crystal & space group & case & theory & D(E) averaged from about 0.2 eV below to about 0.2 eV above E$_F$ [states/eV per atom] & spin polarisation of the electronic states near the Fermi level [%] & max. atomic spin moment m$_s$ [Bohr magnetons] \\
\hline
LaFeSi2 & Cmcm & (001) surface, 10.0 Å film & SCAN+rVV10 & 0.519 & -22.49 & 2.094 \\